## KSeO2F in P21/m
DFT-HSE06 results
calculated band gap: 5.19 eV

## Bi2Cl3KO2 in #63
DFT-HSE06 results
calculated least direct gap: 3.68 eV

## Ba5Hf3O15Sb2 in #12
DFT-r2SCAN results
net moment: 0.00 μB per atom

## O5ReTl3 in #107
DFT-r2SCAN results
volume: 18.2 Å³ per atom

## AuCrO4Rb in #63
r2SCAN+rVV10 results
calculated band gap: 1.33 eV

## Lu2MgSe4 in #166, temperature: 300, bands: hse06, carriers: holes, doping: 19
AMSET (r2SCAN's bands fitted to HSE06's, with spin-orbit coupling) results
mobility of holes at 300 K by AMSET: 18 cm²/(V s)
mobility of holes at 300 K by AMSET along the second-best axis: 7 cm²/(V s)
share of polar phonons in the pure crystal's scattering of holes at 300 K: 96 %
rate at which polar phonons scatter holes in the pure crystal at 300 K: 138.7 per ps
mobility with 10¹⁹ holes per cm³ at 300 K by AMSET: 24 cm²/(V s)
conductivity with 10¹⁹ holes per cm³ at 300 K by AMSET: 39 S/cm

## AgAuCl4 in #15
r2SCAN+rVV10 results
density: 5.15 g/cm³
energy above competing phases: -46 meV/atom
cohesive energy: 2.61 eV/atom

## CsCrSbO6 in P21/m
DFT-HSE06 results
calculated least direct gap: 3.55 eV

## FSbSeSr in #12, wavelength: 633, thickness: 10
DFT-r2SCAN results
share of sunlight that a flat surface absorbs: 50 %
transmittance of daylight through a film 10 nm thick: 76 %
width of the hyperbolic range of photon energy: 1.01 eV
contrast of the reflectance between polarisations at 633 nm: 48 points

## MoN2 in P63/mmc, temperature: 300
DFT-r2SCAN results
lattice thermal conductivity in its best direction at 300 K by the Boltzmann equation in r2SCAN: 137.94 W/(m K)
mean lattice thermal conductivity with one isotope of each element at 300 K by the Boltzmann equation in r2SCAN: 178.04 W/(m K)
share of the heat-carrying phonons' scattering that is by four-phonon collisions at 300 K by the Boltzmann equation in r2SCAN: 1 %
free path beyond which half of the heat is carried at 300 K by the Boltzmann equation in r2SCAN: 204.4 nm

## Zr2BeN in Cmcm
r2SCAN+rVV10 results
energy of formation: -1.07 eV per atom

## BF6HgLi in #1
DFT-HSE06 results
calculated band gap: 5.92 eV